Ti2AlN [P63/mmc], MAX-phase structure, in tension along [2-1-10], other stresses relaxed | r2SCAN (remark: past the first instability in r2SCAN) | d_min(Al–Al) at peak stress (neighbor pairs of the unstrained lattice) 3.1 angstrom | length of the longest original Al–Al bond at the stress maximum 3.72 angstrom | shortest Ti–N bond length at peak stress among bonds present in the unstrained crystal 1.97 angstrom | largest separation of initially neighbouring titanium and nitrogen atoms at the highest stress reached 2.31 angstrom | shortest Ti–Al bond length at peak stress among bonds present in the unstrained crystal 2.87 angstrom | largest separation of initially neighbouring titanium and aluminum atoms at the highest stress reached 2.89 angstrom